DFT results

Ga2 Hf2 Rh1 (space group C2/m) by r2SCAN => average net Bader charge per Hf atom 1.55 e, average net Bader charge per Rh atom -1.54 e, average net Bader charge per Ga atom -0.78 e